DFT results

cubic IrRuEr2 (Fm-3m) was studied in DFT-r2SCAN, where its shear modulus μ equals 66 GPa and its modulus of elasticity in tension equals 172 GPa.
SiH on BiTeCl was studied in HSE06 with r²SCAN's spin-orbit shift (remark: unreliable, as it has next to no gap), where its calculated energy gap of BiTeCl equals 1.54 eV and its calculated energy gap of SiH equals 2.91 eV.
The (100) surface of orthorhombic Be2Ni2CoHo (Cmmm) was studied in DFT-r2SCAN, where its surface energy equals 2.3 J/m2.
In experiments on Al3Co20B6 (Fm-3m), the saturation moment per atom is 0.462 μB (tau (Cr23C6 type), per Co atom, extrapolated to 0 K and infinite field). Cr23C6-type Al3Co20B6 was studied in DFT-r2SCAN, where its magnetization M equals 0.8 Bohr magnetons per atom.
Within DFT-HSE06, Ca4Hf3GeO12 (P-1) is found to have a calculated lowest direct bandgap of 5.89 eV and a calculated band gap in the presence of spin-orbit coupling of 5.83 eV.
a rhombohedral Ti2O3 (11-20) contact to cubic CaO (100) was studied in r²SCAN+rVV10 with HSE06 band edges (remark: this method failed a lab check: a barrier's change between two metals on one substrate), where its electron injection barrier equals 1.51 eV and its hole injection barrier equals 3.80 eV.
the trigonal MgI2 (0001)/trigonal La2O2Se (0001) heterojunction was studied in r²SCAN+rVV10 with HSE06 band edges, where its VBM of MgI2 relative to La2O2Se equals -2.07 eV and its CBM of MgI2 relative to La2O2Se equals -1.20 eV.
a L12 PaIr3 (100) contact to B1 MgO (100) was studied in r²SCAN+rVV10 with HSE06 band edges (remark: this method failed a lab check: a barrier's change between two metals on one substrate), where its electron injection barrier equals 2.84 eV and its hole injection barrier equals 3.85 eV.
cubic Ga2HgO4 (Fd-3m) was studied in r²SCAN+rVV10, where its bulk modulus B equals 181 GPa.
Within DFT-r2SCAN, Ti2Be (I4/mcm) is found to have a shear modulus μ of 45 GPa and a modulus of elasticity in tension of 121 GPa.
Within r²SCAN+rVV10, hexagonal MoS2 (0001) with a tetragonal ZnF2 (101) overlayer is found to have a work of separation of 0.341 J/m2, a smallest cross-interface atomic separation of 2.88 Å and an interface dipole potential of 0.397 eV.
the In0.3125Ga0.6875As0.125Sb0.875/In0.25Al0.75As0.1875Sb0.8125 heterojunction grown on AlSb(001) was studied in HSE06+SOC, where its CBM of In0.25Al0.75As0.1875Sb0.8125 relative to In0.3125Ga0.6875As0.125Sb0.875 equals 0.749 eV, its VBM of In0.3125Ga0.6875As0.125Sb0.875 relative to In0.25Al0.75As0.1875Sb0.8125 equals 0.363 eV, its calculated energy gap of In0.3125Ga0.6875As0.125Sb0.875 equals 0.301 eV and its calculated energy gap of In0.25Al0.75As0.1875Sb0.8125 equals 1.41 eV.